We ran rev-vdW-DF2//r2SCAN+rVV10 on isopropoxodimethylaluminium adsorbed on a full inhibitor layer of acetic acid (bound by AcOH + OH* → C2H3O2* + H2O; 3.4 per nm²) on amorphous SiO2 with 4.1 OH/nm² (1.45 nm² cell) (remark: not checked against measurements; one patch of a glass that a learned potential made; the slab has a lower form) and found that its molecular adsorption energy (negative if bound) is -1.27 eV.
We ran r2SCAN-D4//PBE0-D3(BJ) on the gas-phase reaction Rh(thd)(CO)2 + H2 → RhH(CO)2 + Hthd (thd: 2,2,6,6-tetramethyl-3,5-heptanedionato) (remark: not checked against measurements) and found that its reaction enthalpy at 298 K is 159.8 kJ/mol.
We ran r2SCAN+rVV10 on an unsupported w-AlN(10-10) film (P6_3mc, 6 cation layers) (2×1 cell, with 3 H2O taken up on each face per 31 Å² cell) (remark: not checked against measurements) and found that its mean cation Bader charge in cation layer 1 (counted from the surface, mean of both faces) is 2.45 e, its mean cation Bader charge in cation layer 2 (counted from the surface, mean of both faces) is 2.42 e and its mean cation Bader charge in cation layer 3 (counted from the surface, mean of both faces) is 2.42 e.
We ran LAK on r2SCAN geometries on an O atom (neighbours Ga at 1.87 Å (which has 4 O), In at 2.13 Å (4 O), In at 2.15 Å (4 O); 3.08 Å from the defect) at an O vacancy (charge +1; the missing O was bonded to 1 In, 1 Ga and 1 Zn; nearest metals Zn at 1.9 Å, In at 2.1 Å, Ga at 2.1 Å, Ga at 3.1 Å and Zn at 3.7 Å) in amorphous InGaZnO4 of low density (4.75 g/cm³) (remark: a learned potential made the glass; this form is never the stable one in HSE06) and found that its net s spin on the atom (in its PAW sphere) is 0.012 electrons and its net p spin on the atom (in its PAW sphere) is 0.071 electrons.
We ran PBE0-D3(BJ)//ωB97X-D3(BJ) on dissociative electron attachment to gas-phase ZrCl2I yielding Cl⁻ and ZrClI (remark: not checked against measurements) and found that its thermochemical threshold energy at 0 K is 1.67 eV.
We ran scalar-relativistic MP2 on the isolated neutral Sc–Cu diatomic system (lowest electronic state found, relative to the separate atoms) (remark: not checked against measurements) and found that its interaction energy (0.2 Å apart) is 11237.9 eV, its interaction energy (0.3 Å apart) is 4396.5 eV, its interaction energy (0.35 Å apart) is 2977.4 eV, its interaction energy (0.4 Å apart) is 2111.9 eV, its interaction energy (0.45 Å apart) is 1543.1 eV and its interaction energy (0.5 Å apart) is 1102.1 eV.
We ran RPA@PBEsol//r2SCAN+rVV10 on MoOCl4(ads) on a-HfO2, OH site density 6.7 /nm² (coverage 0.84 per nm², intact) (remark: not checked against measurements; one small patch, and a learned potential made the glass; at best metastable, as a reacted form is lower in r2SCAN+rVV10; a bond of the surface opens) and found that its adsorption energy (negative if bound) is -1.88 eV.
We ran rev-vdW-DF2 on the reaction Mo(C2H4)Cp2Cl* → MoCp2Cl* + C2H4* on Mo(110) and found that its Mo-C distance in the transition state (breaking bond) is 3.08 Å, its magnitude of the transition state's imaginary frequency (rigid slab) is 245 cm-1, its net Bader charge on the adsorbate in the transition state is -3.10 e and its zero-point correction to the forward barrier is -0.04 eV.
When V_O in a-In-Ga-Zn-O (In:Ga:Zn = 1:1:2) (162-atom sample no. 8, Fermi level at the conduction band minimum, against ½O2) is calculated with HSE06 (relaxed in HSE06) (remark: a learned potential made the glass; not checked against measurements; corrected for the glass's own relaxation), the lowest formation energy plus long-range migration barrier (charge +2) is 3.59 eV.
We ran HSE06+rVV10 on r2SCAN+rVV10 geometries on one Fe atom on free-standing monolayer 1H-MoS2 with one S vacancy in the upper face (where it lands from above, in a periodic sheet of 80 atoms) and found that its highest filled level relative to the vacuum (on the atom's side) is -5.44 eV and its lowest empty level relative to the vacuum (on the atom's side) is -4.50 eV.
We ran ωB97M-V//ωB97X-D3(BJ) on the reaction GeH3F(g) + e⁻ → GeH2F⁺(g) + H(g) + 2e⁻ (remark: not checked against measurements) and found that its thermochemical threshold energy at 0 K is 11.75 eV.
We ran optB88-vdW//rev-vdW-DF2 on CH3CH(CH2)OH adsorbed on Ru(0001) (remark: the same calculation in rev-vdW-DF2 missed its lab check) and found that its formation energy (against CH4(g), H2O(g) and H2(g)) is 1.62 eV.
When gaseous NCO⁺ (cation of: the neutral radical of the isocyanato ligand) is calculated with ωB97M-V//ωB97X-D3(BJ), the ground-state spin multiplicity is 3.
When the gas-phase dissociative electron attachment e⁻ + AlMe2(NEtMe) → AlMe(NEtMe)⁻ + CH3 is calculated with r2SCAN-D4//ωB97X-D3(BJ) (remark: not checked against measurements), the thermochemical threshold energy at 0 K is 2.43 eV.
We ran r2SCAN (VASP) on Al on In's site at the intrinsic stacking fault on (111) in InSb (F-43m) (charge 0) (remark: not checked against measurements) and found that its segregation energy (on the site nearest the fault plane, negative if bound) is 0.014 eV and its segregation energy (on the lowest site near the fault, negative if bound) is 0.003 eV.
We ran HSE06 ΔSCF on r2SCAN+rVV10 geometries on an O atom (bonded to H and C) of intact adsorbed CF3COOH on pristine p(2×2)-reconstructed Si(100) with buckled dimers (coverage 0.85 per nm²) (remark: at best metastable, as a reacted form is lower) and found that its core-level O 1s binding energy (from the vacuum level of the adsorbate-free surface, calibrated to one measured line) is 538.00 eV.
When the reaction Ni(tmeda)Cl2* → Ni(CH3N(CH2)CH2CH2N(CH3)CH3)Cl2* + H* on Al/Ni-terminated NiAl(110) precovered with 6.1 Cl per nm² (1.64 nm² cell, tmeda: tetramethylethylenediamine) is calculated with harmonic transition-state theory on RPBE//rev-vdW-DF2 (remark: the search may have missed a lower arrangement of the layer; the barrier may be too low, as DFT didn't follow the whole path; may be too fast, as any rise to the separated fragments isn't counted; may be bound too weakly, as this method favours another spin), the log10 of the forward rate constant in s⁻¹ (200 °C) is -0.2, the log10 of the forward rate constant in s⁻¹ (300 °C) is 2.2 and the log10 of the forward rate constant in s⁻¹ (400 °C) is 3.9.
When the gas-phase oxidative addition CoCp(CO) + H2 → CoH2Cp(CO) is calculated with ωB97X-D3(BJ), the transition-state entropy at 298 K and 1 bar (relative to the separated reactants, singlet path, step 2 of 2) is -137.6 J/(mol K) and the zero-point contribution to the transition-state enthalpy (relative to the separated reactants, singlet path, step 2 of 2) is 15.8 kJ/mol.
When solid C20H34Ge2N4 (SMILES CC[N]1[Ge][N](CC)c2cc3c(cc21)[N](CC(C)(C)C)[Ge][N]3CC(C)(C)C) (molecular crystal, space group P21/c, 4 formula units per primitive cell) is calculated with rev-vdW-DF2, the density is 1.461 g/cm³ and the lattice constant along the unique axis is 5.991 Å.
We ran detailed balance with unit sticking on r2SCAN+rVV10//rev-vdW-DF2 on cyclo[C(CCH2)CHCHCHCH]* on Al/Ir-terminated IrAl(110) (remark: the same calculation in rev-vdW-DF2 missed its lab check on binding energies) and found that its log10 of the desorption rate constant in s⁻¹ (200 °C) is -17.2, its log10 of the desorption rate constant in s⁻¹ (300 °C) is -10.7 and its log10 of the desorption rate constant in s⁻¹ (400 °C) is -6.2.
When the reaction SiClF* → SiCl* + F* on Mo3Si(110) is calculated with non-spin-polarized r2SCAN+rVV10//rev-vdW-DF2 in VASP (remark: the same calculation in rev-vdW-DF2 missed its lab check; these minima needn't be the lowest), the forward barrier from the local minimum just before the transition state is 0.267 eV and the reverse barrier from the local minimum just after the transition state is 0.474 eV.
We ran rev-vdW-DF2//r2SCAN+rVV10 on the reaction Co* + Hhfac(g) → Co(hfac)* + H* (on O) at a top Co atom (originally bonded to 5 O) on clean (100) surface of CoO (1.42 nm² cell) (remark: not checked against measurements; its electronic state is in doubt) and found that its reaction energy of the ligand's uptake is -1.60 eV.
When SiCl4 adsorbed on a freestanding graphene sheet (coverage 0.77 per nm², intact) is calculated with RPBE-D3//r2SCAN+rVV10 (remark: not checked against measurements), the adsorption energy (negative if bound) is -0.36 eV.
When a free-standing (111) film of 5 cation layers cut from polar orthorhombic (Pca21) Hf0.5Zr0.5O2 (polar axis c, Hf and Zr in alternate planes, with 1 × (O replaced by N on the positive face and O replaced by F on the negative face) per 45 Å² cell) is calculated with LDA on r2SCAN+rVV10 geometries (remark: not checked against measurements), the surface energy (mean of both faces, relative to the crystal and free HF and NH3 and H2O at 0 K) is 1.60 J/m², the energy relative to the bulk monoclinic (P21/c) phase and free HF and NH3 and H2O at 0 K is 495.9 meV per cation, the energy of the crystal that it was cut from relative to the bulk monoclinic (P21/c) phase is 43.3 meV per cation, the energy change from the bare film (per pair of charges put on the faces, taking up HF and NH3 and giving off H2O, negative if favorable) is 0.041 eV and the vacuum level at the polarization's positive face minus that at its negative face is -0.27 eV.